Compound & Case & Functional & Remark & Result \\
\hline
a-SiO$_{2}$ surface at a coverage of 4.1 OH/nm² & band of the bend of OH bonded to Si (mixed with the motion of the slab's own bonds; the 3rd highest in wavenumber of 3 such; one mode per cell) at the reacting site before the step O-H* + O-Hf(OH)3* → (O)2Hf(OH)2* + H2O (earlier: HfCl4 binds at O-H and loses Cl as HCl, then H2O replaces the grafted group's Cl with OH, releasing HCl (three times)), A$_{cell}$ = 1.5 nm² & DFT (PBEsol) & not checked against measurements; one small patch, and a learned potential made the glass & surface-normal component of the infrared intensity per cell 52 km/mol \\
bare Si(001)-2×1 & band of the symmetric N-H stretch of NH2 bonded to Ge (one mode per cell) at the reacting site after the step NH3(g) → NH2* + H* (at neighbouring atoms of two dimers in one row (bare Ge and bare Ge)), A$_{cell}$ = 2.4 nm² & DFT (PBEsol) & not checked against measurements; the product may have lower forms & surface-normal component of the infrared intensity per cell 2.7 km/mol \\
β-Si$_{3}$N$_{4}$(10$\bar{1}$0) with 4.5 NH$_{2}$/nm² and 4.5 NH/nm² & band of the N-H stretch of NH bonded to two Si (2 modes per cell) at the reacting site after the step N-H* + Hf(NMe2)4 → N-Hf(NMe2)3* + HNMe2, A$_{cell}$ = 1.3 nm² & rev-vdW-DF2 & not checked against measurements; the product may have lower forms & surface-normal component of the infrared intensity per cell 36 km/mol \\
a-InGaZnO$_{4}$ surface at a coverage of 6.9 OH/nm² & band of the bend of OH bonded to Ga and In (the 2nd highest in wavenumber of 3 such; one mode per cell) at the reacting site after the step O-H* + AlMe3 → O-AlMe2* + CH4, A$_{cell}$ = 1.2 nm² & DFT (PBEsol) & not checked against measurements; one small patch, and a learned potential made the glass; the product may have lower forms; rough, from few k-points & infrared intensity per cell, sum of the two in-plane polarizations 130 km/mol \\